formula, symmetry, system, measured, theory, remark, result
SnIn, C2/m, -, "SnIn (phase not stated): band gap 0 eV (a metal, no gap)", DFT-PBEsol, -, computed band gap 0.00 eV
PdPbF6, R-3m, -, -, GLLB-SC, -, computed minimum direct energy gap 2.924 eV
K2ScSbTe3S, Pm, under uniaxial strain of +1.2% in the [001] direction, -, DFT-r2SCAN, -, unit cell dimension a 7.565 angstrom; cell parameter along the b axis 4.229 angstrom; c-axis length 8.424 angstrom; density 4.244 g/cm3; mean nearest-neighbor separation 2.959 angstrom; minimum first-shell coordination distance d_min of Sb 2.899 angstrom
Hf2PdPt3Au2, C222, -, -, r2SCAN+SOC, doubtful: it includes the strain energy of another functional's geometry, formation energy from the elements -0.89 eV per atom
TaMo2C, P63/mmc, -, -, DFT-r2SCAN, -, formation energy from the elements -0.05 eV per atom
SrFe2O6, P-31m, -, -, AM05, not the ground state, maximum zone-centre vibrational frequency of the computational cell 663.2 cm^-1; maximum spin magnetic moment on a single atom 2.235 μ_B
FeC2N2SeS, Cm, -, -, r2SCAN+rVV10, not the ground state, maximum zone-centre vibrational frequency of the computational cell 2155 cm^-1; maximum spin magnetic moment on a single atom 3.375 μ_B; excess enthalpy over a mechanical mixture of C2/m FeC2N2S2 and C2/m FeC2N2Se2 2.039 meV/atom
ordered Sc0.5In0.5N, R3m, under uniaxial strain of -0.75% in the [0001] direction, -, TASK, -, computed band gap 2.13 eV